[r²SCAN+rVV10 on rev-vdW-DF2 geometries] bare (111)-oriented palladium surface, ordered monolayer of the phosphonic acid C12H27O3P (R-PO(OH)2 → RPO3H* + ½ H2, R = dodecyl) (remark: not checked against measurements; r2SCAN+rVV10's magnetism here may be an artefact; a small difference, which magnifies errors; at one density or more, without spin, though the layer may be magnetic): reaction energy per added molecule (on going from 3.81 to 4.36 per nm², negative if favourable) = -1.6 eV, reaction energy per added molecule (on going from 4.36 to 5.09 per nm², negative if favourable) = -1.3 eV
[r²SCAN+rVV10 on rev-vdW-DF2 geometries] Si(111), with one OH on each top Si atom, ordered monolayer of the silanetriol C10H7F17O3Si (O-H* + R-Si(OH)3 → O-Si(OH)2R* + H2O, R = 1H,1H,2H,2H-perfluorodecyl) (remark: not checked against measurements; the silanes aren't cross-linked; a small difference, which magnifies errors): reaction energy per added molecule (on going from 2.23 to 2.61 per nm², negative if favourable) = -1.7 eV, reaction energy per added molecule (on going from 2.61 to 3.13 per nm², negative if favourable) = -2.0 eV
[r²SCAN+rVV10 on rev-vdW-DF2 geometries] bare Ti(0001), ordered monolayer of the phosphonic acid C12H27O3P (R-PO(OH)2 → RPO3H* + ½ H2, R = dodecyl) (remark: not checked against measurements; r2SCAN+rVV10's magnetism here may be an artefact; a small difference, which magnifies errors; at one density or more, without spin, though the layer may be magnetic; at one density or more, a packing that reacted further is lower, so the layer may not last): reaction energy per added molecule (on going from 3.85 to 4.49 per nm², negative if favourable) = -5.7 eV
[r²SCAN+rVV10 on rev-vdW-DF2 geometries] bare (0001)-oriented rhenium surface, ordered monolayer of the phosphonic acid C8H19O3P (R-PO(OH)2 → RPO3H* + ½ H2, R = octyl) (remark: not checked against measurements; a small difference, which magnifies errors): reaction energy per added molecule (on going from 3.81 to 4.36 per nm², negative if favourable) = -3.6 eV, reaction energy per added molecule (on going from 4.36 to 5.08 per nm², negative if favourable) = -3.4 eV
[BEEF-vdW on rev-vdW-DF2 geometries] bare α-Al2O3(1-102) slab, ordered monolayer of the phosphonic acid C10H6F17O3P (R-PO(OH)2 → RPO3H* + H*, R = 1H,1H,2H,2H-perfluorodecyl, H* on a surface anion) (remark: not checked against measurements; a small difference, which magnifies errors; at one density or more, protons moved, so the layer isn't quite the equation's product): reaction energy per added molecule (on going from 2.05 to 2.74 per nm², negative if favourable) = -4.5 eV, reaction energy per added molecule (on going from 2.74 to 3.08 per nm², negative if favourable) = -3.9 eV
[rev-vdW-DF2] bare rutile SnO2(110), ordered monolayer of the sulfonic acid C12H26O3S (R-SO3H → RSO3* + H*, R = dodecyl, H* on a surface anion) (remark: not checked against measurements; sensitive to the slab's thickness; a small difference, which magnifies errors): reaction energy per added molecule (on going from 2.33 to 3.11 per nm², negative if favourable) = -2.8 eV
[rev-vdW-DF2] bare AlN(10-10) surface, ordered monolayer of the alcohol C10H5F17O (R-OH → RO* + H*, R = 1H,1H,2H,2H-perfluorodecyl, H* on a surface anion) (remark: not checked against measurements; a small difference, which magnifies errors): reaction energy per added molecule (on going from 2.16 to 2.59 per nm², negative if favourable) = -3.9 eV, reaction energy per added molecule (on going from 2.59 to 3.24 per nm², negative if favourable) = -3.2 eV
[optB88-vdW on rev-vdW-DF2 geometries] bare (111)-oriented gold surface, ordered monolayer of the sulfonic acid C6H6O3S (R-SO3H → RSO3* + ½ H2, R = phenyl) (remark: not checked against measurements; without the herringbone reconstruction; a small difference, which magnifies errors): reaction energy per added molecule (on going from 3.43 to 3.92 per nm², negative if favourable) = -1.5 eV, reaction energy per added molecule (on going from 3.92 to 4.58 per nm², negative if favourable) = -1.6 eV
[rev-vdW-DF2] bare RuO2(110) surface, ordered monolayer of the thiol C12H26S (R-SH → RS* + H*, R = dodecyl, H* on a surface anion) (remark: not checked against measurements; r2SCAN+rVV10's magnetism here may be an artefact; a small difference, which magnifies errors; at one density or more, without spin, though the layer may be magnetic): reaction energy per added molecule (on going from 2.55 to 3.40 per nm², negative if favourable) = -2.2 eV
[BEEF-vdW on rev-vdW-DF2 geometries] bare NiAl(110), ordered monolayer of the carboxylic acid C12H22O2 (R-COOH → RCOO* + ½ H2, R = undec-10-enyl) (remark: not checked against measurements; a small difference, which magnifies errors): reaction energy per added molecule (on going from 3.46 to 4.33 per nm², negative if favourable) = -2.4 eV
[optB88-vdW on rev-vdW-DF2 geometries] clean rutile GeO2 (110) surface, ordered monolayer of the carboxylic acid C5H10O2 (R-COOH → RCOO* + H*, R = butyl, H* on a surface anion) (remark: not checked against measurements; sensitive to the slab's thickness; a small difference, which magnifies errors): reaction energy per added molecule (on going from 2.80 to 3.74 per nm², negative if favourable) = -1.8 eV
[optB88-vdW on rev-vdW-DF2 geometries] bare (0001)-oriented ruthenium surface, ordered monolayer of the phosphonic acid C18H39O3P (R-PO(OH)2 → RPO3* + H2, R = octadecyl) (remark: not checked against measurements; a small difference, which magnifies errors): reaction energy per added molecule (on going from 3.17 to 3.97 per nm², negative if favourable) = -4.7 eV, reaction energy per added molecule (on going from 3.97 to 4.54 per nm², negative if favourable) = -4.3 eV